Computed values

With r2SCAN, we obtain for sodium tantalum bismuth oxide (Na2TaBiO6) (space group R3) (at 8 GPa) a lattice constant a of 5.485 Å, a lattice constant c of 13.54 Å, a density of 7.510 g/cm³, a mean distance to the nearest neighbour of 2.025 Å, a shortest distance from O to its first shell of neighbours of 1.945 Å and a longest distance from O to its first shell of neighbours of 2.254 Å.

With r2SCAN, we obtain for ordered HgSe0.5Te0.5 (space group P3m1) (+1.5% [1-100] uniaxial strain) a lattice constant a of 4.552 Å, a lattice constant c of 14.72 Å, a density of 7.728 g/cm³, a mean distance to the nearest neighbour of 2.738 Å, a shortest distance from Se to its first shell of neighbours of 2.677 Å and a longest distance from Se to its first shell of neighbours of 2.746 Å.

Calculations on WPd3 (space group I4/mmm) (at 5 GPa) with r2SCAN yield a lattice constant a of 3.824 Å, a lattice constant c of 7.925 Å, a density of 14.42 g/cm³, a mean distance to the nearest neighbour of 2.704 Å, a shortest distance from W to its first shell of neighbours of 2.704 Å and a longest distance from W to its first shell of neighbours of 2.753 Å.

Calculations on ordered Hg0.5Mg0.5Se (space group Cm) (at 4 GPa) with r2SCAN yield a lattice constant a of 13.92 Å, a lattice constant b of 4.225 Å, a lattice constant c of 7.177 Å, a density of 6.129 g/cm³, a mean distance to the nearest neighbour of 2.534 Å and a mean distance from the Mg site to its 4 nearest neighbours of 2.511 Å.

Calculations on Ta2CSeS (space group Cm) with r2SCAN+D3(BJ) yield a lattice constant a of 5.697 Å, a lattice constant b of 3.292 Å, a lattice constant c of 8.785 Å, a density of 9.775 g/cm³, a mean distance to the nearest neighbour of 2.352 Å and a mean distance from S to its 3 nearest neighbours of 2.482 Å.

Calculations on ordered In0.25Ga0.75P (space group Pm) with HSE06 yield a lattice constant a of 6.472 Å, a lattice constant b of 3.925 Å, a lattice constant c of 6.821 Å, a density of 4.292 g/cm³, a mean distance to the nearest neighbour of 2.384 Å and a β of the conventional cell of 90.01 °.

With r2SCAN, we obtain for barium zirconium palladium oxide (Ba2ZrPdO6) (space group Fm-3m) a lattice constant a of 8.191 Å, a density of 6.869 g/cm³ and a mean distance to the nearest neighbour of 2.197 Å.

With r2SCAN+rVV10, we obtain for PtSnS2Se2 (space group P-3m1) a lattice constant a of 3.687 Å, a lattice constant c of 11.51 Å, a density of 6.567 g/cm³, a mean distance to the nearest neighbour of 2.543 Å and a mean distance from Sn to its 6 nearest neighbours of 2.581 Å.

With PBEsol, we obtain for ordered GaP0.6As0.4 (space group Cm) (at 3 GPa) a lattice constant a of 12.80 Å, a lattice constant b of 3.862 Å, a lattice constant c of 9.455 Å, a density of 4.827 g/cm³, a mean distance to the nearest neighbour of 2.345 Å and a shortest distance from P to its first shell of neighbours of 2.325 Å.

Calculations on chalcopyrite AlCuSe2 (+2.25% [110] uniaxial strain) with HSE06 yield a lattice constant a of 5.702 Å, a lattice constant c of 10.89 Å, a density of 4.660 g/cm³, a mean distance to the nearest neighbour of 2.414 Å, a shortest distance from Se to its first shell of neighbours of 2.402 Å and a longest distance from Se to its first shell of neighbours of 2.468 Å. In the lab, unstrained AlCuSe2 (chalcopyrite, I-42d) shows a = 5.617, c = 10.92 Å (298 K) and a density of 4.7 g/cm³.

Calculations on ordered Sc0.25In0.25Al0.5N (space group C2/m) (at 4 GPa) with r2SCAN yield a lattice constant a of 10.16 Å, a lattice constant b of 3.046 Å, a lattice constant c of 5.230 Å, a density of 5.617 g/cm³, a mean distance to the nearest neighbour of 2.098 Å and a shortest distance from N to its first shell of neighbours of 2.051 Å.

Calculations on calcium yttrium aluminum oxide (CaY2AlO) (space group P4/mmm) with r2SCAN yield a lattice constant a of 4.750 Å, a lattice constant c of 4.712 Å, a density of 4.074 g/cm³ and a mean distance to the nearest neighbour of 2.562 Å.

Calculations on manganese iron silicide (MnFeSi8) (space group Cmmm) with PBEsol yield a lattice constant a of 5.256 Å, a lattice constant b of 10.21 Å, a lattice constant c of 5.262 Å, a density of 3.945 g/cm³ and a mean distance to the nearest neighbour of 2.296 Å.

With r2SCAN, we obtain for luzonite-type In0.25Ga0.75As a lattice constant a of 5.780 Å, a density of 5.364 g/cm³ and a mean distance to the nearest neighbour of 2.488 Å.

With r2SCAN, we obtain for Ba6SrCa2Zn3 intermetallic (space group Cmm2) a lattice constant a of 5.686 Å, a lattice constant b of 17.10 Å, a lattice constant c of 10.93 Å, a density of 3.713 g/cm³, a mean distance to the nearest neighbour of 3.493 Å and a shortest distance from Ca to its first shell of neighbours of 3.194 Å.

With r2SCAN, we obtain for Mg2PbS3 (space group P-3m1) a lattice constant a of 3.827 Å, a lattice constant c of 9.660 Å, a density of 4.769 g/cm³, a mean distance to the nearest neighbour of 2.682 Å, a shortest distance from S to its first shell of neighbours of 2.623 Å and a longest distance from S to its first shell of neighbours of 2.943 Å.